a mean-field microkinetic model on optB88-vdW//rev-vdW-DF2 (worse than guessing on published processes) run on thermal ALD of NiSi on Ni/Si-terminated NiSi(111) from NiCl2, then SiH4, then H2, doses: 10 Pa for 2 s then 100 Pa for 10 s then 100 Pa for 10 s, with 5 s purges (remark: this model missed its lab check; growth from the precursor alone may be false; some by-products' volatility is assumed; self-limited growth; the amount may depend on the film's assumed reach; the cycles swing, perhaps falsely, and their mean is taken) finished: net Ni growth per cycle (200 °C) = 9.5 atoms/nm², net Si growth per cycle (200 °C) = 8.6 atoms/nm²
a mean-field microkinetic model on optB88-vdW//rev-vdW-DF2 (worse than guessing on published processes) run on thermal ALD of NiSi2 on Si-terminated NiSi2(111) from Ni(CO)4, then SiH2I2, doses: 10 Pa for 2 s then 100 Pa for 10 s, with 5 s purges (remark: this model missed its lab check; growth from the precursor alone may be false; the model has no sink for the precursor's carbon, so any that stays limits growth; saturation is unsure, as dense layers rebuild the surface; no growth of NiSi2, with solid C favoured; that may be false, as this functional puts deposition too far uphill; not yet steady) finished: net Ni growth per cycle (200 °C) = 0.13 atoms/nm², net Si growth per cycle (200 °C) = 0.00 atoms/nm²
a mean-field microkinetic model on rev-vdW-DF2 (worse than guessing on published processes) run on thermal ALD of Ni2Si on Ni-terminated δ-Ni2Si(100) (axes b < a < c) from Ni(Me-amd)2, then SiH4, then H2, doses: 10 Pa for 2 s then 100 Pa for 10 s then 100 Pa for 10 s, with 5 s purges, Me-amd: N,N'-dimethylacetamidinate (remark: this model missed its lab check; growth from the precursor alone may be false; the precursor already loosens a ligand as it lands; the model has no sink for the precursor's carbon, so any that stays limits growth; saturation is unsure, as dense layers rebuild the surface; by-products leave only because the model's crowding weakens their binding; unlimited, CVD-like growth from an endless supply of gas, off the film's composition, with solid C favoured) finished: net Ni growth per cycle (400 °C) = 130000 atoms/nm², net Si growth per cycle (400 °C) = 270000 atoms/nm²